First-principles data

When Te incorporated on the P sublattice (TeP) (site 2 of 4) in InAl7P4As4 (Pm) (substituted fraction x = 1/16) is calculated with r2SCAN+D3(BJ)+SOC (remark: doubtful: it includes the strain energy of another functional's geometry), the substitution energy E_sub is 1.76 eV.